Simulation summary

CuInGeSe4 (I-4, #82)
functional: r2SCAN+rVV10
shear modulus G: 20.3 GPa
elastic modulus: 52.2 GPa
Poisson's ratio: 0.28
volumetric mass density: 5.35 g/cc
bulk modulus: 39.9 GPa
universal anisotropic index: 1.3